Computed values

Rb2PdH2 [I4/mmm], (001) surface, 6.3 Å film by AM05 -> E_vac − E_VBM 1.52 eV
Co5 Rh2 Ru3 [P3m1, No. 156], Ga on the Co site (site 5 of 5), 6.67% Ga by PBEsol (remark: doubtful) -> unit-cell parameter a 2.617 Å, unit-cell parameter c 20.45 Å, average bond length at the dopant site (12 nearest neighbors) 2.582 Å, atomic volume change ΔΩ/Ω_0 0.819 %
Ca5MnP4 [Cm], (010) surface, 6.1 Å film by r²SCAN (remark: not the ground state) -> E_vac − E_F 3.33 eV
Co2 Fe2 Ni1 (110) [I4mm, No. 107], 6.9 Å film by BEEF-vdW (remark: doubtful: it includes the strain energy of another functional's geometry) -> specific surface energy 2.30 J m-2